Computed values

When a loss peak (mostly the O-H stretch of hydrogen-bonded OH bonded to Si) in the infrared difference spectrum (after less before, reacting groups only, field normal to the surface, 20 cm-1 line width) of the step Y-O-H* + HfCl4 → Y-O-HfCl3* + HCl (earlier: YCp3 binds at O-H and loses Cp as CpH, then H2O replaces the grafted group's Cp with OH, releasing CpH (twice)) on (101) surface of α-cristobalite SiO2 with 4.9 Q³ silanols/nm² (supercell cross-section 1.6 nm²) is calculated with r²SCAN+rVV10 (remark: such values missed their lab check in r2SCAN+rVV10; one OH had gained or lost an atom beforehand, which the equation doesn't show; noisy force constants; the product may have lower forms), the wave number (harmonic) is 3673 cm-1.